Task: estimate the LAK with a full core hole on r2SCAN geometries result for an O atom (neighbours Ga at 1.94 Å (which has 5 O), In at 2.16 Å (5 O), In at 2.16 Å (6 O), Ga at 2.31 Å (5 O)) in melt-quenched amorphous InGaZnO4 (quench rate 3 K/ps) (non-defective cell, melt-quench realization 1, spectrum broadened by 1 eV, photon energies calibrated using the experimental ZnO peak) (remark: such values missed their lab check; a learned potential made the glass).
Answer: O K-edge absorption threshold (taken at a cross-section of 0.25 Mb) 531.91 eV, centre of gravity of the oxygen K-edge X-ray absorption spectrum over 528–548 eV 538.72 eV, O K-edge XANES peak energy (peak 1 of 3) 534.4 eV, hν at the 2nd of 3 O K-edge absorption maxima 539.3 eV and O K-edge XANES peak position (peak 3 of 3) 546.0 eV